Calculated properties

When a sheet of Ga₂SeS (bilayer, 180° twist, Se on top of S) is calculated with HSE, the computed band gap E_g is 2.72 eV. We ran GGA-PBE on monoclinic TaNb₂N₃ (Cm, #8) and found that its computed band gap E_g is 0.00 eV. When a sheet of GaSe (bilayer, 0° twist, Se atop Se) is calculated with HSE, the computed band gap E_g is 2.66 eV. We ran HSE06+D3(BJ)-ATM on monoclinic LaScTaNbO₈ (Cm, #8) (SL with (m, n) = (1, 1)) and found that its computed band gap E_g is 4.52 eV. We ran GGA-PBE on Al2AsP (P-4m2) and found that its computed band gap E_g is 1.49 eV. We ran GW (G0W0 from PBE) on CuAu-ordered Ga₂AsP (P-4m2, #115) (SL with (m, n) = (1, 1)) and found that its computed band gap E_g is 1.73 eV. Experimentally, GaP0.5As0.5 (alloy, F-43m) has a band gap of 2.05 eV. When tetragonal PbZrO₃ (P4mm, #99) is calculated with HSE06@PBE, the computed band gap E_g is 3.18 eV. When a sheet of WTe₂ (bilayer, 180° twist, Te on top of W) is calculated with r²SCAN, the computed band gap E_g is 1.13 eV. We ran GW (G0W0 from PBE) on monoclinic SnGeS₂ (Cm, #8) and found that its computed band gap E_g is 0.29 eV. We ran PBE+D3(BJ) on a sheet of InGaSeTe (bilayer, 0° twist, Se at the hollow site) and found that its computed band gap E_g is 0.21 eV. We ran rVV10 on a sheet of PbSe and found that its computed band gap E_g is 1.89 eV. We ran GGA-PBEsol on monoclinic SnPtS₂SeTe (Pm, #6) (SL with (m, n) = (1, 1)) and found that its computed band gap E_g is 0.00 eV.